formula & case & method & remark & result \\
\hline
aminated m-HfO$_{2}$(001) with 3.8 bridging NH$_{2}$/nm² and 3.8 bridging OH/nm² & tricarbonyl(trimethylenemethane)ruthenium adsorbed, 1.06 nm² cell, gas at 10 Pa & transition-state theory on rev-vdW-DF2//r2SCAN+rVV10 & not checked against measurements; a lower, reacted state exists; the slab has a lower form & log10 of the equilibrium fractional coverage by the intact molecule at 250 °C, ignoring reactions -9.6 \\
bare TiN(100) & reaction MoO2Cl2 → MoO2Cl* + Cl* at a full inhibitor layer of isopropanol (bound by iPrOH → C3H7O* + ½ H2; 5.0 per nm²), 1.78 nm² cell & rev-vdW-DF2//r2SCAN+rVV10 & not checked against measurements; the top may be a constrained point on the way into the layer & ΔE‡ relative to the separated reactants 0.26 eV; ΔE$_{TS}$ = E$_{TS}$(with inhibitor) − E$_{TS}$(without inhibitor), best site on each surface 3.52 eV \\
methylated amorphous SiO$_{2}$ with 2.8 × 10¹⁴ Si-CH$_{3}$/cm² and 1.4 × 10¹⁴ OH/cm² (SiOCH model) & reaction CCTBA → Co2(CO)5(C6H10)* + CO (CCTBA = dicobalt hexacarbonyl tert-butylacetylene), 1.45 nm² cell & optB88-vdW//r2SCAN+rVV10 & r2SCAN+rVV10 missed its lab check on barriers; from a constrained structure, not a true saddle; one patch of a glass that a learned potential made; the slab may have a lower form & energy barrier with respect to the adsorbed state 1.44 eV; ΔE‡ relative to the separated reactants 0.47 eV \\
bare W(110) surface & reaction MoO2(acac)2 → MoO(acac)2* + O* (MoO2(acac)2 = bis(acetylacetonato)dioxomolybdenum) at a full inhibitor layer of acetic acid (bound by AcOH → C2H3O2* + ½ H2; 7.4 per nm²), less one molecule per cell,, 1.48 nm² cell, gas at 10 Pa & transition-state theory on r2SCAN+rVV10 & not checked against measurements; from a constrained structure, not a true saddle; its electronic state is in doubt; the inhibitors move aside, over an unknown barrier; the product can fall back, so it assumes a further step that takes 1 s; with estimated vibrations & log10 of net reaction events per site per second at 150 °C, disregarding competing reactions -10.2; log10 of net reaction events per site per second at 250 °C, disregarding competing reactions -9.4; log10 of net reaction events per site per second at 350 °C, disregarding competing reactions -9.3 \\
bare Ru(0001) surface & reaction Hf(NMe2)4 → C8H23HfN4* + H* (by C-H scission; Hf(NMe2)4 = tetrakis(dimethylamido)hafnium) at a full inhibitor layer of 1-octanethiol (bound by OctSH → C8H17S* + ½ H2; 5.7 per nm²), less one molecule per cell,, 1.57 nm² cell, gas at 10 Pa & transition-state theory on optB88-vdW//r2SCAN+rVV10 & not checked against measurements; from a constrained structure, not a true saddle; the reference layer relaxed to a lower form; with estimated vibrations & E$_{a}$(from adsorbed state, 250 °C) in the Arrhenius rate law 3.23 eV; log10 of the rate constant from the adsorbed state in s⁻¹ at 250 °C -22.5; log10 of the reactive sticking probability at 250 °C -34.5 \\